Simulation summary

Crystal & Space group & Functional & Main peak of electron energy loss by TDDFT [eV] \\
\hline
Er3Pt2Si3 & Cmcm & time-dependent r2SCAN & 17.7 \\
EuAl2S4 & Cccm & time-dependent r2SCAN & 18.0 \\